Rb₂RaH₄ (space group I-42d), ion: H, by: vacancy, directions: 3 by PBEsol (on a learned potential's structures, which DFT didn't relax again where its forces were small, with any size correction from that potential's own relaxations) -> activation barrier for hydrogen vacancy migration in three dimensions 0.19 eV